Calculated properties

RPBE on r²SCAN geometries gives Ru-site Mg in AlRu [Pm-3m] (rich limits set by the pure elements or spontaneous vacancies, ignoring other compounds) (remark: not checked against measurements) a solution energy of Mg under Ru-rich conditions, relative to bulk Mg of 0.79 eV and a solution energy of Mg under Al-rich conditions, relative to bulk Mg of -0.48 eV.
PBEsol on r²SCAN geometries predicts that W-site Co in WSi2 [I4/mmm] (rich limits set by the pure elements or spontaneous vacancies, ignoring other compounds) (remark: not checked against measurements; may not be converged with the cell's size; the lone guest isn't fully relaxed) has a solution energy of Co under W-rich conditions, relative to bulk Co of 1.53 eV and a solution energy of Co under Si-rich conditions, relative to bulk Co of 0.19 eV.
PBEsol on rescaled r²SCAN geometries gives interstitial Cl in Cu [Fm-3m] (most stable site, Cl next to 6 Cu, Cl taken from HCl with release of H2) (remark: not checked against measurements; the small cell strains the interstitial, raising its energy) a solution energy E_sol excluding zero-point energy of 5.02 eV and a dissolution energy with r2SCAN zero-point correction of 5.02 eV.
r²SCAN on r²SCAN+rVV10 geometries predicts that one HF molecule in SiO2 (amorphous) (at one cell's lowest site, centred 2.49 Å from the nearest atom of the undisturbed glass, closest contact H to O 1.60 Å) (remark: not checked against measurements; a learned potential made the glass) has a solution energy (relative to the free gas, negative if bound) of -0.35 eV.